1. BaIn2Te2Se2 [Cccm]: HSE06 with spin-orbit coupling calculated band gap Eg 2.14 eV
2. LaTiVO6 [#2], NSP calculation: r2SCAN calculated band gap Eg 3.00 eV
3. LaYH4 [#129]: HSE06 calculated band gap Eg 0.00 eV
4. Cu2FeF6 [#18]: r2SCAN+U calculated band gap Eg 0.41 eV
5. Li3BP2O8 [#2]: an optimally tuned hybrid calculated band gap Eg 10.53 eV
6. CaSc2Si2 [Cmmm]: r2SCAN calculated band gap Eg 0.00 eV
7. Rb3K(BF4)4 [P21/m]: HSE06 calculated band gap Eg 10.34 eV
8. lanthanum oxide (La2O3) [#166]: r2SCAN calculated band gap Eg 4.29 eV; vs experiment: La2O3 (P-3m1): band gap 6.0 eV (indirect, approximate)
9. La2HfO2(AsO4)2 [#60], NSP calculation: r2SCAN+rVV10 calculated band gap Eg 4.65 eV
10. CaTi2O4 [#59]: r2SCAN+U calculated band gap Eg 1.20 eV
11. ReSi18(NH)9(NH2)N20 [#1]: GW (G₀W₀@r2SCAN) calculated band gap Eg 3.54 eV
12. KAu3Te2 [#164]: HSE06 calculated band gap Eg 1.27 eV
13. Na2SnOsO6 [#14]: r2SCANh calculated band gap Eg 0.74 eV
14. Mo9Ge [#85]: r2SCAN calculated band gap Eg 0.00 eV
15. Be2B6O11 [#1]: HSE06 calculated band gap Eg 8.75 eV
16. Cu2HfO3 [#5]: r2SCAN calculated band gap Eg 0.39 eV
17. CuMgFeO3 [Pbca]: r2SCAN+U calculated band gap Eg 1.28 eV
18. KAg5Te3 [#136]: HSE06 calculated band gap Eg 0.24 eV
19. Ti4Ta7Mn [#123]: r2SCAN calculated band gap Eg 0.00 eV
20. CaSmCoRuSi2 [#129]: r2SCAN (remark: 4f levels left out) calculated band gap Eg 0.00 eV
21. YRhTiO5 [P4/nmm]: r2SCAN calculated band gap Eg 0.00 eV
22. W6Co7 [R-3m]: r2SCAN calculated band gap Eg 0.00 eV
23. CuFeRh2O5 [#187]: r2SCAN+U calculated band gap Eg 1.00 eV
24. NaLiS [#129]: HSE06 calculated band gap Eg 4.28 eV
25. CuAu3Te4 [#12]: HSE06 calculated band gap Eg 0.00 eV
26. Rb2SrBeH6 [#4]: r2SCAN calculated band gap Eg 2.64 eV
27. orthorhombic nickel germanide: r2SCAN calculated band gap Eg 0.00 eV
28. Li2MoP5O15 [P21/m]: r2SCAN+U+rVV10 calculated band gap Eg 4.37 eV
29. Sr2PtH2I2 [#164]: HSE06 calculated band gap Eg 2.11 eV
30. CsSbTe2 [R-3m]: G0W0 with spin-orbit coupling calculated band gap Eg 1.12 eV
31. bixbyite titanium(III) oxide [#206]: HSE06 calculated band gap Eg 1.62 eV; vs experiment: Ti2O3 (R-3c): band gap 0.1 eV
32. AgTiF6 [P4/m]: HSE06 calculated band gap Eg 2.63 eV